Simulation summary

hexagonal ScAuSi (P6̄m2), titanium atom occupying a scandium lattice site (site 1 of 2), Ti doping level: 25% by TPSS => average DOS within approximately ±0.4 eV of the Fermi level 0.341 states/eV per atom
CdHg2ZnS4 (Cm) by DFT-PBE (remark: without LO-TO splitting) => highest-frequency Γ mode without LO–TO splitting 294 cm-1
tetragonal Cs₂PtClF₅ (I4mm) by HSEsol => calculated VBM–CBM gap 4.21 eV
rhombohedral ScNbC₂ (R3̄m), neutral carbon vacancy, -0.5% biaxial strain in the (0001) plane (cubic {111}), 28-atom supercell, referenced to the pure elements by DFT-PBE => formation enthalpy 0.42 eV
orthorhombic SnSiO₄ (C222₁) by DFT-PBEsol => cell volume per atom 16.3 Å3/atom
CaC2-type BaO₂ (001) surface, d_slab = 10.3 Å by HSE06@PBE => calculated minimum direct band gap 4.054 eV
In2MnFeO6 (P-6m2) by DFT (LDA) => average DOS within approximately ±0.4 eV of the Fermi level 0.335 states/eV per atom, spin polarization near the Fermi level -6.51 %, largest local spin magnetic moment μ_spin 3.776 μ_B
tetragonal LuNaSSe (I4₁md) by DFT (r2SCAN) => lattice parameter a 5.580 Å, c 11.58 Å, mass density 5.691 g/cm3, average distance from each atom to its closest neighbor 2.719 Å, shortest interatomic distance 2.646 Å